First-principles data

CoNiZnSn (space group P4mm) (+2.4% biaxial strain in the (001) plane) was studied in DFT (PBE), where its out-of-plane strain normal to (001) equals -2.569 %.

Fe2SSe (space group P4/nmm) (-1.5% biaxial strain in the (001) plane) was studied in rev-vdW-DF2 (remark: doubtful), where its out-of-plane strain normal to (001) equals 1.541 %.

Within DFT (PBEsol), VAlAs2Br2 (space group I-4m2) (+3% biaxial strain in the (001) plane) (remark: doubtful) is found to have an out-of-plane strain normal to (001) of -1.741 %.

ScGaN2 (space group P4/mmm) (+3% biaxial strain in the (001) plane) was studied in DFT (PBE), where its out-of-plane strain normal to (001) equals -2.255 %.

Pb2TiSnO6 (space group I4mm) (+1.6% biaxial strain in the (001) plane) was studied in r2SCAN meta-GGA, where its out-of-plane strain normal to (001) equals -1.359 %.

NbOCl3 (space group P42/mnm) (-3.6% biaxial strain in the (001) plane) was studied in r2SCAN+D3(BJ), where its out-of-plane strain normal to (001) equals 0.329 %.

Zr2HfGeO8 (space group I-4) (-1% biaxial strain in the (001) plane) was studied in DFT (PBEsol), where its out-of-plane strain normal to (001) equals 0.705 %.

PdSe (space group P42/m) (+1.5% biaxial strain in the (001) plane) was studied in DFT (PBE), where its out-of-plane strain normal to (001) equals -1.478 %.

Within DFT-LDA, SrLi2GeS4 (space group I-42m) (+1.6% biaxial strain in the (001) plane) is found to have an out-of-plane strain normal to (001) of -1.476 %.

Within DFT (PBEsol), CuAuY2Sb4 (space group P-4m2) (+3% biaxial strain in the (001) plane) is found to have an out-of-plane strain normal to (001) of -3.594 %.

Within DFT (PBE), rutile HfO2 (-2% biaxial strain in the (001) plane) is found to have an out-of-plane strain normal to (001) of 1.333 %.

SrBaF4 (space group P4/nmm) (+1% biaxial strain in the (001) plane) was studied in DFT (PBEsol), where its out-of-plane strain normal to (001) equals -0.815 %.